Computed values

According to hybrid DFT (HSE06), the complex formed by a carbon substitutional on nitrogen and a germanium substitutional on silicon in β-Si3N4 (charge 0, spin 1/2, on the N site with 3 Si at a mean 1.73 Å, about Cs symmetry, nucleus: Ge with 3 N at 1.82 Å and 1 C at 1.86 Å, part of the defect, 1.86 Å from the atom with the most spin) (remark: the isotropic part lacks core polarization) has a ⁷³Ge hyperfine principal value A1 (ordered by increasing magnitude) of 20.3 MHz, a ⁷³Ge A-tensor principal component (second largest in magnitude) of 21.7 MHz and a ⁷³Ge principal hyperfine coupling constant (largest in magnitude) of 23.1 MHz.